Computed values

We ran r2SCAN+rVV10 on Bi$_3$SiS$_6$ (space group P$\bar{1}$, no. 2) and found that its density is 5.60 g/cm³, its energy above competing phases is 65 meV/atom and its cohesive energy is 3.55 eV/atom.